{"compound": "(0001) InMo3Te3 surface", "space_group": "P63/m, No. 176", "system": "9.2-Å-thick slab", "method": "PBE", "average nearest-neighbor distance [Å]": 2.780, "separation of the film's two opposite outermost atomic planes [Å]": 7.130, "shortest nearest-neighbor distance [Å]": 2.432}